{"formula": "Li4TeO5", "sg": "I4/m, No. 87", "case": "bands: hse06, direction: fastest, kelvin: 600, field: 100, length: 50", "xc": "ensemble Monte Carlo (on r2SCAN's valleys corrected by HSE06)", "electron drift mobility in the field direction from Monte Carlo simulation at 600 K [cm² V⁻¹ s⁻¹]": 13}